PET-MAD-S 1.6 (machine-learned potential) gives the (110) surface of TaV4Mo5 (P4/mmm) (8.7 Å film) a specific surface energy of 2.8 J/m^2.

DFT-PBEsol predicts that the (11-20) facet of diindium trioxide (R-3, #148) (11.1 Å thin film) has a specific surface energy of 1.2 J/m^2.

r²SCAN+D3(BJ)-ATM gives the (0 1 0) facet of Bi2ScS4Cl (C2/m, #12) (9.8 Å thin film) (remark: doubtful: it includes the strain energy of another functional's geometry) a specific surface energy of 0.8 J/m^2.

MACE-MPA-0 (machine-learned potential) predicts that the (110) surface of Cr3Pd2 (I4/mmm) (5.9 Å film) has a specific surface energy of 1.5 J/m^2.

DFT-PBEsol predicts that the (0 0 1) facet of orthorhombic AlPdY (3.8 Å thin film) has a specific surface energy of 1.4 J/m^2.

PBEsol+D3(BJ) predicts that the (1 1 0) facet of Ag3KTe2 (C2/m, #12) (4.3 Å thin film) (remark: doubtful: it includes the strain energy of another functional's geometry) has a specific surface energy of 0.7 J/m^2.

DFT (LDA) gives the (1 1 0) facet of Hg2CdTe3 (F222, #22) (9.0 Å thin film) (remark: doubtful: it includes the strain energy of another functional's geometry) a specific surface energy of 0.3 J/m^2.

GAM gives the (100) surface of NiAsO4 (I41md) (9.3 Å film) (remark: doubtful: it includes the strain energy of another functional's geometry) a specific surface energy of 0.3 J/m^2.